Simulation summary

Crystal & Space group & System & Functional & Remark & Result \\
\hline
SrTiO$_{3}$ (perovskite) & - & (001) film coherently strained to SrVO$_{3}$, space group I4cm, pseudocubic axes with a ≤ b & LDA & not checked against measurements; omits the quantum motion that keeps real SrTiO3 non-polar & mean Ti polar displacement ⟨u$_{a}$⟩ 0.000 angstrom; average Ti polar off-centering along b 0.000 angstrom; average polar shift of Ti in the c direction 0.079 angstrom \\
TiSi$_{2}$ & Fddd & randomly placed P atoms on Si sites, 6.2 defects per 100 lattice sites, i.e. 9% of the Si sublattice, static lattice, directionally averaged & r2SCAN + Kubo-Greenwood on PBEsol geometries & not checked against measurements; the extrapolation to zero broadening is over 20% unsure & ρ$_{res}$ 10.1 μΩ-cm; residual resistivity per unit defect concentration 1.6 μΩ cm per % of sites \\
(010) 180° domain wall in orthorhombic Pca21 HfO$_{2}$ & - & reversed tetragonal pattern, in-register polar layers, locally Pbca, under -2% biaxial strain across the polar axis & HSE06 on r2SCAN+rVV10 geometries & not checked against measurements & theoretical energy band gap (of a single domain, on the supercell's k-mesh) 6.11 eV; theoretical energy band gap (with the walls, on the supercell's k-mesh) 6.04 eV; ΔE$_{VBM}$ relative to a single domain -0.02 eV; ΔE$_{c}$ relative to a single domain -0.09 eV \\
product complex of the gas-phase reaction Hf(N(CH3)2)3Cp + SiH3OH → Hf(N(CH3)2)2(OSiH3)Cp + HN(CH3)2 & - & singlet; second reactant: a molecular model of a lone silanol, in its smallest model; surface modeled: silica & PW6B95-D3(BJ)//ωB97X-D3(BJ) & not checked against measurements & enthalpy relative to the separated reactants at 298 K -136.5 kJ/mol \\
aqueous conversion of [Al(C2H5NO2)(OH)(H2O)4]²⁺ (octahedral, singlet, ligand bound by 1 carboxyl O, protonated at amine N) to [Al(C2H4NO2)(H2O)4]²⁺ (octahedral, singlet, ligand bound by 1 amine N and 1 carboxyl O) & - & balanced by liquid water; ligand, in any protonation state: glycinate & LC-ωPBE-D3(BJ)/SMD//B3LYP-D4 with no outer waters & not checked against measurements & ΔG⦵ at 25 °C -7.8 kJ/mol \\
diamond cubic Si & Fd-3m & Ga–H defect pair (Ga$_{\mathrm{Si}}$–H$_{\mathrm{i}}$), most favourable atomic arrangement for each defect charge & DD-r2SCAN & - & algebraically smallest eigenvalue of P$_{ij}$, the elastic dipole tensor, in the 0 charge state (positive if the crystal expands) 5.9 eV; intermediate principal elastic dipole component, charge 0 (sign convention: positive = expansive) 6.2 eV; largest eigenvalue of the defect force-dipole tensor at charge 0 (positive when the defect expands the lattice) 9.0 eV \\
binding of Cl⁻ to [GaCl(H$_{2}$O)$_{5}$]²⁺ in aqueous solution to form [GaCl$_{2}$(H$_{2}$O)$_{4}$]⁺ and H$_{2}$O & - & - & LC-ωPBE-D3(BJ)/SMD//B3LYP-D4 with no outer waters & the same calculation in ωB97M-V/SMD missed its lab check; the method's mean absolute error on like measurements is 8.8 log units & log10 of the complex formation constant at 25 °C 11.9 \\
Al(C$_{2}$H$_{5}$)$_{3}$I/Al$_{3}$Sc(111) with mixed Al/Sc termination & - & - & optB88-vdW//rev-vdW-DF2 & the same calculation in rev-vdW-DF2 missed its lab check & E$_{f}$ (vs. Al(s), CH$_{4}$(g), HI(g), H$_{2}$(g)) 1.09 eV \\
gaseous GeH3(OMe)⁻ & - & doublet, anion of: methoxygermane & ωB97X-D3(BJ) & the ion is at best metastable & highest Hirshfeld spin population ρ$_{spin}$ of an individual monatomic H ligand on the central Ge 0.17; Hirshfeld spin density on the methoxy group 0.21 \\
gaseous Mo(OAc)3 & - & name: tris(acetato)molybdenum & ωB97M-V//ωB97X-D3(BJ) & not checked against measurements & IP_vert 8.12 eV; adiabatic ionization potential 7.25 eV; adiabatic electron affinity (EA_a) 0.68 eV; anion vertical detachment energy 2.91 eV \\
zincblende InP & F-43m & Au replacing In (Au$_{\mathrm{In}}$), neutral charge state, spin magnetic moment 2 μ$_{B}$ & HSE06 (partly with r2SCAN force constants) + T-matrix & not checked against measurements; leaves out scattering by the defect's spin or reorientation; from a small supercell, whose images affect the defect strongly & resonant frequency of phonon–defect scattering 0.74 THz \\
cubic BN & - & Sn replacing B (Sn$_{\mathrm{B}}$), chemical potentials referenced to the elemental phases & rev-vdW-DF2 with HSE06 band edges & not converged with the cell's size; not checked against measurements & midgap formation energy 10.95 eV; lowest-formation-energy charge state at midgap 1 e \\
hydroxylated monoclinic ZrO$_{2}$(-111) with a bridging OH coverage of 4.5 per nm², in which 3.0 OH per nm² have been replaced by F & - & removal of one surface atom as ZrF4(g), 1.33 nm² surface cell & HSE06//r2SCAN+rVV10 & not checked against measurements; an upper bound & minimum removal energy over the sites sampled, any ligands coming from the surface 5.26 eV \\
InGaZnO4 & P2/m & vacancy of O next to a vacancy of O, with its cations ordered, on the O site with 3 In + 1 Zn neighbours at a mean 2.12 Å and the O site with 3 In + 1 Zn neighbours at a mean 2.12 Å, net spin 1 μB at charge +1 and 0 μB at charge 0, in a metastable form at charge 0 & HISS & one charge is never the lowest (negative U); such values missed their lab check & ΔE$_{rel}$ at q = +1, initial geometry q = 0 1.26 eV; Huang–Rhys factor on the q = +1 potential energy surface, starting from the q = 0 structure 72; effective mode energy in charge state +1, one-dimensional +1/0 configuration coordinate 15 meV; ΔE$_{rel}$ at q = 0, initial geometry q = +1 0.91 eV; Huang–Rhys factor on the q = 0 potential energy surface, starting from the q = +1 structure 51; effective mode energy in charge state 0, one-dimensional +1/0 configuration coordinate 14 meV \\
O_i in an a-HfO$_{2}$ stack with TiN(001) electrodes on both sides & - & N = 8.6×10¹³ cm⁻², 1.7 Å from the electrode's outermost plane at interface 1 & r2SCAN & one site in one model; the defect moves or rebonds away from this site; includes a wider rearrangement of the stack; not checked against measurements & E^f at E$_{F}$ of the metal electrode, vs. O$_{2}$ molecules -4.18 eV \\
the reaction SiH2OC(CH3)(CHC(CH3)(O))* → acac* + SiH2* on Ir(111) & - & acac: acetylacetonate & rev-vdW-DF2 & this method missed its lab check; a pose with a barely broken bond is lower; only an estimate, as no saddle converged; further bonds break past the saddle; the top lies below the separated reactants or products & activation energy (E$_{a}$) relative to the adsorbed reactant state 0.09 eV \\
a shorted capacitor of tetragonal (P4mm) PbTiO3 (001) between Pd(001) electrodes & - & 17 cation planes thick, ending in PbO, fcc Pd strained to fit the film, abrupt single-domain model & PBEsol with a finer k-mesh on r2SCAN+rVV10 geometries & the same calculation in r2SCAN+rVV10 missed its lab check; includes any change in the interface's bonding & change in electron Schottky barrier height on polarization reversal (P away from minus toward the electrode) 0.71 eV \\
B3 AlAs & - & Nb replacing Al (Nb$_{\mathrm{Al}}$) & DD-RSH-CAM & - & zero-phonon line (ZPL) for electron capture at q = +1 1.54 eV; E$_{rel}$ (e⁻ capture at q = +1) 0.16 eV; average phonon energy for electron capture in charge state +1 39 meV; lower bound on the Huang–Rhys factor S for electron capture in charge state +1 4.2; classical barrier for nonradiative electron capture in the +1 charge state 2.90 eV; luminescence band maximum for radiative capture of an electron by the defect with charge +1 1.38 eV \\
scission of surface-bound Ru(CH$_{2}$CHCH$_{2}$)$_{2}$ into surface-bound Ru(CH$_{2}$CHCH$_{2}$) and CH$_{2}$CHCH$_{2}$ on Ru(0001) & - & - & optB88-vdW//rev-vdW-DF2 & this method puts whole depositions too far uphill & ΔE of reaction with adsorbates at infinite separation -0.17 eV \\
layered hexagonal GaN with buckling suppressed by constraint & - & pinned to the wurtzite polymorph's (0001) surface mesh, biaxial in-plane strain of +1% & r2SCAN+rVV10 & - & effective coordination number around Ga 3.1; mean bond length at Ga sites 1.857 angstrom; effective coordination number around N 3.1; mean bond length at N sites 1.857 angstrom \\
zincblende GeSi & - & C replacing Ge (C$_{\mathrm{Ge}}$), ordered cell, neutral defect & HSE06 & - & separation between the carbon atom and each of its 4 nearest silicon atoms 2.03 angstrom; force constant k of the C–Si stretch (4 nearest Si atoms) 5.0 eV/Å² \\
InGaZnO$_{4}$ (space group R3m) doped with 1.4×10²¹ cm⁻³ Hf on 11.1% of the In sites & - & crystalline, Ga and Zn in distinct layers, ordered neutral dopants, lattice constants fixed at pristine r2SCAN values, dopant site symmetry m, SOC neglected & HSE06 on r2SCAN geometries & this method missed its lab check; another form is close in energy, and other methods may prefer it & rigid-band blue shift of the absorption edge of the undoped host at the same electron density 1.341 eV; m*$_{opt}$ (undoped host, rigid bands, same electron concentration) 0.455 m_0; rigid-band unscreened plasma energy of the pristine host at equal electron density 2.03 eV \\
MoHCp adsorbed on Mo(111) & - & - & RPBE//rev-vdW-DF2 & the same calculation in rev-vdW-DF2 missed its lab check & reaction energy of formation from solid molybdenum, gaseous CH$_{4}$ and gaseous H$_{2}$ 4.35 eV \\
N occupying the oxygen site in amorphous 5:1:6 In-Ga-Zn oxide & - & on the oxygen site formerly bound to zinc at 1.99 and 2.12 Å and to indium at 2.05 and 2.31 Å, Fermi energy at the conduction band edge, with respect to ½N$_{2}$ and ½O$_{2}$ & HISS & a learned potential made the glass; not checked against measurements, and a related check on crystals missed; one site in one model & formation energy of the defect in the +1 charge state 6.36 eV; formation energy of the defect in the -1 charge state 4.22 eV \\